r2SCAN meta-GGA run on crystalline CrRu on amorphous ZrO₂, with 4.5 O/nm² at the interface (remark: a learned potential made the glass; this method failed its lab check) finished: effective work function = 4.256 eV
r2SCAN+rVV10 run on rock salt-structured CaO(001)/Ni(001) interface finished: equilibrium interfacial distance d0 = 2.35 Å
r2SCAN with HSE06 band edges run on In on Ga2AsSb(110) (remark: this method failed a lab check: a barrier's change between two contacts on one III–V crystal; this method failed a lab check: a barrier's change between two nitrides or other such compounds on Si or Ge) finished: Schottky barrier height for electrons = 0.33 eV, Schottky barrier height for holes = 0.08 eV
r2SCAN+rVV10 run on Ni₃S₂(213̄1) on top of Te₄O₉(0001) finished: shortest interatomic distance across the interface = 2.89 Å, interfacial dipole energy = 0.14 eV
r2SCAN+rVV10 run on CaGeN₂(101) on top of SrAl₄O₇(100) finished: interface separation energy = 1.86 J/m², shortest interatomic distance across the interface = 1.91 Å, interfacial dipole energy = -0.04 eV
r2SCAN with HSE06 band edges run on PtZn/Si(001) interface (remark: this method failed its lab check) finished: Schottky barrier height for electrons = 0.61 eV, Schottky barrier height for holes = 0.51 eV
r2SCAN with HSE06 band edges run on Ti₂N/GaAs(001) interface (remark: this method failed its lab check) finished: Schottky barrier height for electrons = 0.61 eV, Schottky barrier height for holes = 0.62 eV
r2SCAN+rVV10 run on two-layer Ta₂Te₃ finished: interlayer normal stiffness = 65.0 GPa/nm, interfacial shear stiffness = 17.2 GPa/nm, spacing between the closest atomic planes of the two layers = 2.415 Å
HSE06 hybrid DFT run on InP(110) grown on CdSnP₂(110) (remark: not checked against measurements) finished: VBM of InP relative to CdSnP₂ = -0.03 eV, CBM of InP relative to CdSnP₂ = 0.15 eV
r2SCAN meta-GGA run on B substituting for Ge at the NiGe(212)/Ge(001) interface, 0.78·10¹⁴ at./cm² (remark: the Fermi level reaches a band edge; an idealized interface; this method failed its lab check) finished: change in n-type Schottky barrier height (doped − undoped) = 0.03 eV
r2SCAN+rVV10 with HSE06 band edges run on Sr₂B₂O₅(101) grown on Si₂N₂O(110) finished: VBM of Sr₂B₂O₅ relative to Si₂N₂O = -0.84 eV, CBM of Sr₂B₂O₅ relative to Si₂N₂O = -1.32 eV
r2SCAN+rVV10 run on TiW(100) [bcc (100)] on top of SrSe(100) (remark: this method failed a lab check: work of separation) finished: interface separation energy = 1.15 J/m²